DFT results

Task: estimate the r2SCAN meta-GGA result for YAgSn₂S₄ in No. 10.
Answer: slope of Eg versus pressure -32.8 meV/GPa, calculated band gap volume deformation potential 2.15 eV and bulk modulus B 65.7 GPa

Task: estimate the r²SCAN+U result for Tl₂UPuBr₈ in No. 10.
Answer: effective electron mass m*e (∥ [10−1]) 15 mₑ and electron effective mass me* along the b direction 21 mₑ

Q: What does r2SCAN meta-GGA give for Al (aluminum) in No. 166?
A: The spectral width of the indefinite-permittivity range is 0.00 eV and the absorptive part ε2 of the interband dielectric function averaged from 800 to 2500 nm is 87.

Q: What does r²SCAN+rVV10 give for Cs₂TeBr in No. 63?
A: The density of states at the Fermi energy including spin-orbit interaction is 0.09 per eV per atom.